First-principles data

Crystal	Case	Functional	Remark	Overall energy change of reaction from isolated reactants to isolated products [eV]
a-SiO₂ with a surface OH coverage of 4.1 per nm²	reaction O-H* + RuCp2 → O-Ru(C5H5)* + CpH (RuCp2 = bis(cyclopentadienyl)ruthenium) at a full inhibitor layer of acetic acid (bound by AcOH + OH* → C2H3O2* + H2O; 3.4 per nm²), surface cell area 1.45 nm²	HSE06-D3(BJ)//r2SCAN+rVV10	not checked against measurements; one patch of a glass that a learned potential made; the separated products may be too high; the slab has a lower form	2.24